Simulation summary

r2SCAN+U gives Li2ZnTiO4 in I-42m an average volume per atom of 11.0 Å³/atom.